Calculated properties

Compound & System & Method & Remark & Result \\
\hline
Ti5Si3 on CdS(000-1) & - & r2SCAN with HSE06 band edges & this method failed a lab check: a barrier's change between two contacts on one III–V crystal; this method failed a lab check: a barrier's change between two nitrides or other such compounds on Si or Ge & barrier height ΦBn 0.44 eV; barrier height ΦBp 1.73 eV \\
P4/mmm NbRu(111) on R-3m KHoS2(10-14) & - & r2SCAN+rVV10 with HSE06 band edges & this method failed a lab check: a barrier's change between two metals on one substrate; 4f levels left out & barrier height ΦBn 0.73 eV; barrier height ΦBp 2.45 eV \\
V2B3 (010) (Cmcm) on MoTe2 (0001) (P63/mmc) & - & r2SCAN+rVV10 with HSE06 band edges & this method failed a lab check: a barrier's change between two metals on one substrate & barrier height ΦBn 0.34 eV; barrier height ΦBp 0.86 eV \\
interface between TaB2 and 4H-SiC (000-1) & - & r2SCAN with HSE06 band edges & this method failed its lab check & barrier height ΦBn 0.37 eV; barrier height ΦBp 2.77 eV \\
Ir(111) on Ta2O5(111) (B-type pentoxide structure) & - & r2SCAN+rVV10 with HSE06 band edges & - & barrier height ΦBn 1.55 eV \\
In2O3 (0001) (corundum structure)–Rh (001) interface & - & r2SCAN+rVV10 with HSE06 band edges & - & barrier height ΦBn -0.17 eV \\
Zr3O (10-11) (R-3c) on CaGeN2 (001) (I-42d) & - & r2SCAN+rVV10 with HSE06 band edges & this method failed a lab check: a barrier's change between two metals on one substrate & barrier height ΦBn 1.13 eV; barrier height ΦBp 2.88 eV \\
TiSi (001) (Pnma) on Zr2N2S (10-10) (P63/mmc) & - & r2SCAN+rVV10 with HSE06 band edges & this method failed a lab check: a barrier's change between two metals on one substrate & barrier height ΦBn 0.02 eV; barrier height ΦBp 1.41 eV \\
H interstitial at the Pt(001)/GaN(0001) interface & 1.42×10¹⁴ per cm² & r²SCAN & the cell has a built-in field; a lone dopant may differ; an idealized interface; this method failed its lab check on Si and Ge & electron Schottky barrier height 1.56 eV; p-type SBH 0.79 eV \\
NiSi2 (110) (Fm-3m) on GeTe (100) (Fm-3m) & - & r2SCAN+rVV10 with HSE06 band edges & this method failed a lab check: a barrier's change between two metals on one substrate & barrier height ΦBn 0.49 eV; barrier height ΦBp -0.21 eV \\
interface between Pd and Ga2AsP (001) & - & r2SCAN with HSE06 band edges & this method failed a lab check: a barrier's change between two contacts on one III–V crystal; this method failed a lab check: a barrier's change between two nitrides or other such compounds on Si or Ge & barrier height ΦBn 1.22 eV; barrier height ΦBp 0.58 eV \\
monolayer InSe on Sb(01-12) & - & r2SCAN+rVV10 with HSE06 band edges & this method failed a lab check: a barrier's change between two contacts, against spectra & barrier height ΦBn 0.298 eV; barrier height ΦBp 2.114 eV \\
TaN (10-11) (P-6m2) on BaO2 (001) (I4/mmm) & - & r2SCAN+rVV10 with HSE06 band edges & this method failed a lab check: a barrier's change between two metals on one substrate & barrier height ΦBn 2.25 eV; barrier height ΦBp 1.61 eV \\
interface between MoSi2 and BeTe (001) & - & r2SCAN with HSE06 band edges & this method failed a lab check: a barrier's change between two contacts on one III–V crystal; this method failed a lab check: a barrier's change between two nitrides or other such compounds on Si or Ge & barrier height ΦBn 2.16 eV; barrier height ΦBp 0.24 eV \\
interface between CrPt3 and 6H-SiC (0001) & - & r2SCAN with HSE06 band edges & this method failed its lab check & barrier height ΦBn 1.72 eV; barrier height ΦBp 1.18 eV \\
Ta (110) (Im-3m) on HfPdSn (110) (F-43m) & - & r2SCAN+rVV10 with HSE06 band edges & this method failed a lab check: a barrier's change between two metals on one substrate & barrier height ΦBn 0.22 eV; barrier height ΦBp 0.36 eV \\
interface between BeCu and ZnO (10-10) & - & r2SCAN with HSE06 band edges & this method failed its lab check & barrier height ΦBn -0.37 eV; barrier height ΦBp 2.87 eV \\
interface between Pd3Pb and GaN (000-1) & - & r2SCAN with HSE06 band edges & this method failed its lab check & barrier height ΦBn 1.66 eV; barrier height ΦBp 1.49 eV \\
Co(0001) on HfSiO4(101) (zircon structure) & - & r2SCAN+rVV10 with HSE06 band edges & - & barrier height ΦBn 3.75 eV \\
SrMoO4 (112) (scheelite structure)–Re (0001) interface & - & r2SCAN+rVV10 with HSE06 band edges & - & barrier height ΦBn 1.11 eV \\
Mn3Ga (001) (I4/mmm) on BaO2 (001) (I4/mmm) & - & r2SCAN+rVV10 with HSE06 band edges & this method failed a lab check: a barrier's change between two metals on one substrate & barrier height ΦBn 2.95 eV; barrier height ΦBp 0.91 eV \\
interface between NbCrN and β-Ga2O3 (010) & - & r2SCAN with HSE06 band edges & this method failed its lab check & barrier height ΦBn -0.03 eV; barrier height ΦBp 4.21 eV \\
interface between La2Ni3 and Si (100) & - & r2SCAN with HSE06 band edges & this method failed its lab check & barrier height ΦBn 0.35 eV; barrier height ΦBp 0.77 eV \\
Co2MnSn (110) (Fm-3m) on Zn2SnO4 (010) (Imma) [spinel (110)] & - & r2SCAN+rVV10 with HSE06 band edges & this method failed a lab check: a barrier's change between two metals on one substrate & barrier height ΦBn 0.37 eV; barrier height ΦBp 2.44 eV \\